HISS gives V_O near the amorphous-Al₂O₃/SnO(001) interface (1.5 Å into the amorphous Al2O3 from interface 2, at a site bonded to 3 Al) (remark: one site in one model; one charge is only metastable; the same calculation in HSE06 missed its lab check) an Et − Ev (+1/0), SnO of -0.28 eV.